When the reaction Ru(cymene)(tmm)(g) + 9 H2(g) + 3 NH3(g) → Ru(s) + 3 HCN(g) + 11 CH4(g) (cymene: p-cymene, tmm: trimethylenemethane) is calculated with r2SCAN+rVV10//rev-vdW-DF2 (remark: this method missed its lab check, putting depositions too far uphill), the reaction energy (electronic) is -5.32 eV, the ΔrG at 200 °C, pi = 1 bar for every gas is -6.09 eV, the ΔrG at 300 °C, pi = 1 bar for every gas is -6.42 eV and the ΔrG at 400 °C, pi = 1 bar for every gas is -6.71 eV.

When the reaction [C2H3O2]* + Hf(NMe2)4 → NMe2* + [C2H3O2]Hf(NMe2)3* (Hf(NMe2)4 = tetrakis(dimethylamido)hafnium) at a full inhibitor layer of acetic acid (bound by AcOH + OH* → C2H3O2* + H2O; 5.6 per nm²) on Cu2O(100) model of the Cu native oxide, with 5.6 bridging OH sites per nm² (in-plane cell area 1.43 nm²) is calculated with r2SCAN+rVV10 (remark: an unconfirmed saddle), the interatomic distance between the reacting hafnium and oxygen atoms at the transition state is 3.15 Å, the interatomic distance between the reacting nitrogen and copper atoms at the transition state is 2.51 Å, the interatomic distance between the reacting hafnium and nitrogen atoms at the transition state is 2.20 Å and the interatomic distance between the reacting oxygen and copper atoms at the transition state is 1.98 Å.